Simulation summary

## Sn6SiO8 in F-43m, (110) face, 2 Sn termination above O, from the bulk band edges
DFT (r2SCAN) results
conduction band minimum below the vacuum level: 3.34 eV